DFT results

- ZnSnSCl$_2$ (Cmcm, no. 63), under uniaxial strain of +1.6% in the [001] direction: rev-vdW-DF2 cell volume per atom 22.6 Å3/atom